Simulation summary

ordered Mg0.5Zn0.5Ni2 (F-43m) was studied in r2SCAN, where its interband ε2 (0.5 eV) equals 96, its interband ε2 (0.75 eV) equals 34, its interband ε2 (1 eV) equals 34, its interband ε2 (1.25 eV) equals 24, its interband ε2 (1.5 eV) equals 21 and its interband ε2 (2 eV) equals 18.
ScHf2Cu4Si4 (Immm) was studied in r2SCAN, where its interband ε2 (3 eV) equals 19 and its interband ε2 (5 eV) equals 11.
Within r2SCAN, Ca2Ag3InGe4 (P-4m2) is found to have an interband ε2 (0.5 eV) of 41, an interband ε2 (0.75 eV) of 28, an interband ε2 (1 eV) of 21, an interband ε2 (1.25 eV) of 14, an interband ε2 (1.5 eV) of 15 and an interband ε2 (2 eV) of 17.
intermetallic ScRu2Sn2 (Pmmn) was studied in r2SCAN, where its interband ε2 (0.5 eV) equals 58, its interband ε2 (0.75 eV) equals 45, its interband ε2 (1 eV) equals 29, its interband ε2 (1.25 eV) equals 22, its interband ε2 (1.5 eV) equals 18 and its interband ε2 (2 eV) equals 16.
Within r2SCAN, intermetallic LaScCu2 (R-3m) is found to have an interband ε2 (0.5 eV) of 50, an interband ε2 (0.75 eV) of 35, an interband ε2 (1 eV) of 39, an interband ε2 (1.25 eV) of 30, an interband ε2 (1.5 eV) of 22 and an interband ε2 (2 eV) of 18.
ordered Ba0.5Ca0.5AuAl (P-3m1) was studied in r2SCAN, where its interband ε2 (3 eV) equals 4.4 and its interband ε2 (5 eV) equals 5.3.
Within r2SCAN, intermetallic VNi2Al3 (P4/mmm) is found to have an interband ε2 (3 eV) of 14 and an interband ε2 (5 eV) of 10.
Within r2SCAN, intermetallic PdCu6Zn (P-6m2) is found to have an interband ε2 (0.5 eV) of 156, an interband ε2 (0.75 eV) of 41, an interband ε2 (1 eV) of 18, an interband ε2 (1.25 eV) of 13, an interband ε2 (1.5 eV) of 14 and an interband ε2 (2 eV) of 14.
Within r2SCAN, Ta4CoRh (P4/mcc) is found to have an interband ε2 (3 eV) of 19 and an interband ε2 (5 eV) of 13.
Within r²SCAN+rVV10, ordered NbSe0.5S1.5 (R-3m) is found to have an interband ε2 (0.5 eV) of 12, an interband ε2 (0.75 eV) of 12, an interband ε2 (1 eV) of 13, an interband ε2 (1.25 eV) of 13, an interband ε2 (1.5 eV) of 9.1 and an interband ε2 (2 eV) of 4.9.
Within r2SCAN, calcium iridium indium nitride (Ca2IrInN) (P4/mmm) is found to have an interband ε2 (0.5 eV) of 20, an interband ε2 (0.75 eV) of 12, an interband ε2 (1 eV) of 18, an interband ε2 (1.25 eV) of 21, an interband ε2 (1.5 eV) of 20 and an interband ε2 (2 eV) of 13.
intermetallic SrPtCu (Imma) was studied in r2SCAN, where its interband ε2 (0.5 eV) equals 25, its interband ε2 (0.75 eV) equals 36, its interband ε2 (1 eV) equals 53, its interband ε2 (1.25 eV) equals 38, its interband ε2 (1.5 eV) equals 24 and its interband ε2 (2 eV) equals 18.